MACE-MPA-0 (machine-learned potential) run on cubic LiInTe2 (lithium indium telluride) (Fd-3m, #227) finished: bulk modulus = 30 GPa